| Formula | Space group | Case | Functional | Remark | Result |
|---|---|---|---|---|---|
| Hf2Te | I4/mmm, tetragonal | - | DFT-PBEsol | - | D(E) averaged from about 0.2 eV below to about 0.2 eV above E_F 0.719 states/eV per atom; mean carrier speed at the Fermi energy 4.807 10⁵ m/s; orientationally averaged unscreened plasma frequency 4.819 eV; intraband plasma frequency ω_p (E ∥ ab) 4.649 eV; unscreened plasma frequency along c 5.142 eV; ρ × λ (directional average) 11.73 10⁻¹⁶ Ω m² |
| 4H-Ag | P63/mmc | +2.4% uniaxial strain along [11-20], other dimensions held | HISS | - | D(E) averaged from about 0.2 eV below to about 0.2 eV above E_F 0.233 states/eV per atom; mean carrier speed at the Fermi energy 15.32 10⁵ m/s; E(ε) − E(0) 3.807 meV atom⁻¹; uniaxial stress (tension positive) 2.747 GPa |
| RhPbF6 | R-3, rhombohedral | - | DFT-PBEsol | - | D(E) averaged from about 0.2 eV below to about 0.2 eV above E_F 0.831 states/eV per atom; electron spin polarization in an energy window around E_F -86.21 %; Hill-averaged shear modulus G_H 9.77 GPa; VRH-averaged elastic modulus E 23.52 GPa; elastic constant C11 22.63 GPa; elastic constant C12 0.85 GPa |
| Pd2BaP4 | I4/mmm, tetragonal | - | DFT-r2SCAN | - | D(E) averaged from about 0.2 eV below to about 0.2 eV above E_F 0.270 states/eV per atom |
| Al3Rh2Nb | P4/mmm, tetragonal | ε_biax = +2% in the (001) plane | DFT (LDA) | - | D(E) averaged from about 0.2 eV below to about 0.2 eV above E_F 0.409 states/eV per atom; E(ε) − E(0) 9.582 meV atom⁻¹; avg. in-plane stress (+ = tension) 5.482 GPa |
| Pt2LuSi2 | I4/mmm, tetragonal | same cell size and shape as LuCr2Si2 | DFT-r2SCAN | - | D(E) averaged from about 0.2 eV below to about 0.2 eV above E_F 0.382 states/eV per atom |
| AuSc2Ga | Fm-3m, cubic | - | DFT (LDA) | - | D(E) averaged from about 0.2 eV below to about 0.2 eV above E_F 0.924 states/eV per atom |
| Nb4CN3 | Amm2, orthorhombic | - | DFT (LDA) | - | D(E) averaged from about 0.2 eV below to about 0.2 eV above E_F 0.378 states/eV per atom |
| TiTaCu | P4/nmm | - | DFT-HSE06 | - | D(E) averaged from about 0.2 eV below to about 0.2 eV above E_F 0.724 states/eV per atom |
| Ga2Mg6N | Fm-3m, cubic | - | rev-vdW-DF2 | - | D(E) averaged from about 0.2 eV below to about 0.2 eV above E_F 0.438 states/eV per atom |
| Bi2Te3-type indium(III) telluride | - | under uniaxial strain of +4.5% in the [11-20] direction, other dimensions fixed | DFT (LDA) | doubtful: the result may owe much to the strain of another method's geometry | D(E) averaged from about 0.2 eV below to about 0.2 eV above E_F 0.338 states/eV per atom |
| NiRuW2 | P4/mmm, tetragonal | - | WC | - | D(E) averaged from about 0.2 eV below to about 0.2 eV above E_F 0.564 states/eV per atom; mean carrier speed at the Fermi energy 5.056 10⁵ m/s |
| BiAlNb6 | Pm-3, cubic | same cell size and shape as Nb6InBi | DFT-r2SCAN | - | D(E) averaged from about 0.2 eV below to about 0.2 eV above E_F 1.289 states/eV per atom |
| LaMg2Si2 | P4/mmm, tetragonal | - | WC | - | D(E) averaged from about 0.2 eV below to about 0.2 eV above E_F 0.327 states/eV per atom |
| AuTaTi2 | Ama2, orthorhombic | - | r2SCAN+SOC | doubtful: the average over energy may be far from the value at the Fermi level itself, and can even change the other way | D(E) averaged from about 0.2 eV below to about 0.2 eV above E_F 0.652 states/eV per atom |
| ZnCuYLa | F-43m, cubic | - | DFT (LDA) | - | D(E) averaged from about 0.2 eV below to about 0.2 eV above E_F 1.012 states/eV per atom; mean carrier speed at the Fermi energy 3.157 10⁵ m/s |
| Lu | P63/mmc | - | MS2 | - | D(E) averaged from about 0.2 eV below to about 0.2 eV above E_F 1.664 states/eV per atom; mean carrier speed at the Fermi energy 3.000 10⁵ m/s |
| Pd3Au | Pmm2, orthorhombic | - | SCAN+rVV10 | - | D(E) averaged from about 0.2 eV below to about 0.2 eV above E_F 1.625 states/eV per atom; mean carrier speed at the Fermi energy 2.235 10⁵ m/s |
| Zr3Ti3Ge2As | P-62m | - | DFT (LDA) | - | D(E) averaged from about 0.2 eV below to about 0.2 eV above E_F 0.390 states/eV per atom |
| Sn3Pd2 | P-3m1, trigonal | - | LAK | - | D(E) averaged from about 0.2 eV below to about 0.2 eV above E_F 0.455 states/eV per atom |
| WTaGe2Si2 | Cmmm, orthorhombic | - | DFT-PBEsol | - | D(E) averaged from about 0.2 eV below to about 0.2 eV above E_F 0.249 states/eV per atom; Hill-averaged shear modulus G_H 160.3 GPa; VRH-averaged elastic modulus E 377.3 GPa; orientationally averaged unscreened plasma frequency 4.380 eV; ρ × λ (directional average) 17.44 10⁻¹⁶ Ω m²; Poisson's ratio (Hill) 0.177 |
| AlAg6Mg | P-6m2, hexagonal | - | MS0 | - | D(E) averaged from about 0.2 eV below to about 0.2 eV above E_F 0.318 states/eV per atom |
| Ga2Cu2ScY | P-3m1, trigonal | - | HSE03 | - | D(E) averaged from about 0.2 eV below to about 0.2 eV above E_F 0.358 states/eV per atom |
| Al3ZnBa | I4mm, tetragonal | - | r2SCAN+SOC | - | D(E) averaged from about 0.2 eV below to about 0.2 eV above E_F 0.328 states/eV per atom |